Computed values

With HISS, we obtain for a dangling bond on an As atom bonded to three Ga, near the HfO$_{2}$–GaAs(110) interface (1.2 Å into the GaAs from interface 2, the lower (110) face of GaAs against HfO2, total charge 0, reaction: As• + HF → As-F + H) (remark: one path at one site in one model; the dangling bond's spin starts on another atom; the released atom ends up bonded, not free; an end point may not be fully relaxed; the path dips below its start; the reactants have a lower arrangement; not checked against measurements) an energy of the initial state with respect to the neutral dangling bond plus free HF of 0.30 eV.
Calculations on a Si₂Ge≡Ge• centre near the SiO$_{2}$/relaxed Si$_{0.75}$Ge$_{0.25}$(001) interface (0.9 Å into the Si0.75Ge0.25 from interface 1, total charge 0, reaction: Ge• + HF → Ge-F + H) with r²SCAN (remark: one path at one site in one model; the released atom ends up bonded, not free; not checked against measurements) yield an energy of the initial state with respect to the neutral dangling bond plus free HF of -0.21 eV and an energy of the transition state with respect to the neutral dangling bond plus free HF of 1.04 eV.